{"formula": "Ti2NS2", "sg": "P-3m1", "xc": "vdW-DF-cx", "magnetic moment per atom [μB/atom]": 0.00}
{"formula": "BaCeAs2", "sg": "R-3m", "xc": "HSE06", "computed direct gap E_g^dir [eV]": 1.19}
{"formula": "HgV2O6", "sg": "C2/m", "xc": "r²SCAN", "D_calc [g/cm³]": 5.53, "decomposition energy ΔE_d (compound minus competing phases) [meV/atom]": -14, "cohesive energy [eV/atom]": 5.04}
{"formula": "half-Heusler TiPtSn", "sg": "F-43m", "xc": "r²SCAN", "computed band-gap energy [eV]": 0.98}